CsCaMnBr5 in C2/c
functional: r2SCAN+U+rVV10
enthalpy of formation: -1.82 eV/atom

VNi5Zn2 in I4/mmm
functional: DFT (r2SCAN)
principal component of the electric field gradient at the vanadium site: -0.43 ×10²¹ V/m²
V-site field-gradient asymmetry parameter: 0.00
magnitude of the V quadrupole coupling constant: 0.537 MHz
highest V NQR frequency: 0.115 MHz
principal component of the electric field gradient at the zinc site: -2.50 ×10²¹ V/m²
Zn-site field-gradient asymmetry parameter: 0.00

Li2PbGeTe4 in Cm
functional: r2SCAN+SOC
valence-band spin splitting: 13 meV
linear-in-k valence-band spin-splitting parameter: 0.30 eV Å
conduction-band spin splitting: 280 meV
SOC-induced spin-splitting parameter α (conduction band): 0.58 eV Å

LiPaN2 in I41/amd
functional: DFT (r2SCAN)
principal component of the electric field gradient at the nitrogen site: -2.56 ×10²¹ V/m²
N-site field-gradient asymmetry parameter: 0.75
magnitude of the N quadrupole coupling constant: 1.27 MHz
highest N NQR frequency: 1.19 MHz

Sm2MnTiO6 in P2_1/c
functional: hybrid DFT (HSE06)
remark: 4f levels left out
calculated band-gap energy: 3.12 eV

Ag5CuSe4 in Immm
functional: DFT (r2SCAN)
minimum Cu–Se interatomic distance: 2.49 angstrom
minimum Ag–Se interatomic distance: 2.59 angstrom

ScPtCu in Cmcm
functional: DFT (r2SCAN)
abs. cross section per particle volume (small sphere in water, 400–700 nm): 19 μm²/μm³
abs. cross section per particle volume (small sphere in water, 700–1350 nm): 4.6 μm²/μm³

Y3Al2 in P4/mbm
functional: DFT (r2SCAN)
color coordinate L*: 73
colour parameter a*: 6
CIE b*: 9
chroma C*: 11

LuNi4B in P6/mmm
functional: DFT (r2SCAN)
atomic volume: 11.8 Å³/atom

W5RhIr4 in P4/mmm
functional: DFT (r2SCAN)
real part ε1 of the complex permittivity for 633 nm light: 5.1
ε2 at 633 nm: 33

ErRh3Si2 in P6/mmm
functional: DFT (r2SCAN)
mean Bader effective charge QB of Er: 1.77 e
mean Bader effective charge QB of Rh: -0.99 e
mean Bader effective charge QB of Si: 0.60 e

Pd2AuF6 in C2/m
functional: r2SCAN+rVV10
electron effective mass along [010]: 3.2 m_0
me* (36° from c*): 23 m_0